First-principles data

LaFeSi3 (I4mm) by r2SCAN => density 5.47 g/cm³, energy above competing phases 70 meV/atom, cohesive energy 4.99 eV/atom, states at Fermi level 0.45 per eV per atom
HfTaCP (R3m) by r2SCAN => bulk modulus 224 GPa